Compound  Space group  Case  Functional  Result
Fe5Al6(0 0 1) surface  I4/mmm  -  DFT-r2SCAN  vacuum work function 3.44 eV
Y3WO7  C2221  -  DFT-r2SCAN  volumetric mass density 6.51 g/cc; energy relative to the most stable decomposition products 52 meV/atom; energy of cohesion 7.05 eV/atom
Cu24NiSn4W3S32  I-42m  -  DFT-r2SCAN  volumetric mass density 5.08 g/cc; energy relative to the most stable decomposition products 42 meV/atom; energy of cohesion 4.01 eV/atom; Fermi-level density of states 0.19 per eV per atom
Pd6CuTe  Fm-3m  -  DFT-r2SCAN  magnetic moment per atom 0.00 μB/atom
ScInS3  I41/amd  -  r²SCAN, without spin-orbit coupling, over all directions  electron effective mass 0.67 m_e
Ti20Ta4C12N  P-3m1  -  DFT-r2SCAN  volume per atom 13.0 A^3/atom
PbNiO3  R3c  -  r²SCAN+U  computed VBM–CBM gap 0.34 eV
CaLaIn  P63/mmc  -  DFT-r2SCAN  computed VBM–CBM gap 0.00 eV
PbSn7  P-43m  -  DFT-r2SCAN  magnetic moment per atom 0.00 μB/atom
Mg2InAsN4  Pmn21  -  G₀W₀@r²SCAN (with r²SCAN's spin-orbit coupling added)  computed lowest direct G₀W₀ quasiparticle gap including SOC 3.36 eV; lowest direct bandgap relative to the fundamental bandgap (one-shot GW with spin-orbit interaction) 0.07 eV
ThHg3(30-31) surface  P63/mmc  -  DFT-r2SCAN  vacuum work function 3.81 eV
β-AgVO3  Cm  (100) surface  band alignment (HSE06, as a correction to r²SCAN+rVV10)  HSE06 carrier barrier min(ΔEc, ΔEv) from Si -0.25 eV; energy barrier for hole transfer from silicon at the most stable face with the HSE06 hybrid functional 1.84 eV; ΔEc relative to Si (HSE06, lowest-energy surface) -0.25 eV